Calculated properties

Ag5CuSb2 in Pm by PBEsol => ρ 9.774 g/cm³, average nearest-neighbour interatomic distance 2.848 Å, unit-cell parameter a 5.193 Å, lattice parameter b 4.706 Å, cell parameter along the c axis 5.886 Å, lattice angle β of the conventional cell 91.03 degrees
Zr2AlBiTe2 in P-4m2 by MACE-MPA-0 (machine-learned potential) => min. optical phonon freq. at Γ (imag. as negative) 69.28 cm-1
ZrNbN2 in P-6m2, +3% (0001) biaxial strain, out-of-plane dimension fixed by r²SCAN => DOS within ~0.2 eV of EF 0.463 states/eV per atom, mean magnitude of the group velocity on the Fermi surface 3.945 10⁵ m/s, elastic strain energy 42.40 meV/atom, average in-plane normal stress (+ tensile, − compressive) 18.73 GPa
HfZrCl8 in P2 by LDA => atomic volume 24.3 Å³ per atom